| compound | symmetry | method | theoretical band gap Eg [eV] |
|---|---|---|---|
| GeAs2O7 | P6_3/m | DFT (PBEsol) | 2.66 |